First-principles data

Compound; Space group; Case; Method; Remark; Result
SiC; P63mc; Zr on Si's site at the stacking fault (4,1) on (0001), 4H polytype, Zhdanov numbers counted towards the Si face, charge 0, relative to its cubic site in the bulk; r2SCAN (VASP); not checked against measurements; "segregation energy in a cubic-stacked layer 0.3 Å from the fault centre towards the cation face 0.224 eV; segregation energy E_seg (negative if favorable) in locally cubic stacking, 2.2 Å from the fault center on the anion-face side 0.234 eV; site energy ΔE in a hexagonal (h) stacking environment, 2.8 Å from the centre of the planar defect towards the cation-terminated face 0.218 eV; segregation energy E_seg (negative if favorable) in locally cubic stacking, 4.7 Å from the fault center on the anion-face side 0.010 eV; site energy ΔE in a hexagonal (h) stacking environment, 10.4 Å from the centre of the planar defect towards the cation-terminated face 0.254 eV"
Al; Fm-3m, cubic; Ge substituting for Al at the (111) coherent twin boundary, referenced to the corresponding site in the bulk crystal; r2SCAN (VASP); not checked against measurements; "relative energy of the site with local hexagonal stacking at a distance of 0.0 Å from the middle of the fault -0.070 eV; E_site at d = 2.3 Å from the fault center (cubic layer) -0.002 eV; E_site at d = 4.6 Å from the fault center (cubic layer) -0.009 eV; E_site at d = 6.9 Å from the fault center (cubic layer) -0.006 eV"
Ge; Fd-3m, cubic; interstitial Au atom at an intrinsic stacking fault (ISF) on (111), net charge +1, measured from its minimum-energy position in the bulk; HSE06 on r2SCAN geometries (VASP); "not checked against measurements; the reference site may not be converged"; site energy at 0.0 Å from the fault center with 6 Ge neighbors -0.230 eV
GaAs; F-43m; Te on As's site at the intrinsic stacking fault on (111), charge +1, relative to its site in the bulk on the polar fault's lower-energy side; PBEsol on rescaled r2SCAN geometries (VASP); "not checked against measurements; uncertain by about 0.005 eV from the potential step across the fault"; "relative energy of the site in a hexagonally stacked layer 0.4 Å from the fault centre towards the anion-terminated face -0.044 eV; site energy ΔE in a hexagonal (h) stacking environment, 2.9 Å from the centre of the planar defect towards the cation-terminated face -0.029 eV"
Si; Fd-3m, cubic; K interstitial at an extrinsic (111) SF, net charge +1, measured from its minimum-energy position in the bulk; r2SCAN (VASP); not checked against measurements; "site energy at 0.4 Å from the fault center with 10 Si neighbors -0.003 eV; site energy at 3.1 Å from the fault center with 6 Si neighbors -1.603 eV; site energy at 5.9 Å from the fault center with 10 Si neighbors -0.004 eV; site energy at 14.5 Å from the fault center with 2 Si neighbors 0.488 eV"
GaP; F-43m; Mg on Ga's site at the intrinsic stacking fault on (111), charge -1, relative to its site in the bulk on the polar fault's lower-energy side; HSE06 on r2SCAN geometries (VASP); "not checked against measurements; uncertain by about 0.005 eV from the potential step across the fault"; "site energy ΔE in a hexagonal (h) stacking environment, 0.4 Å from the centre of the planar defect towards the cation-terminated face -0.048 eV; relative energy of the site in a hexagonally stacked layer 2.8 Å from the fault centre towards the anion-terminated face -0.026 eV"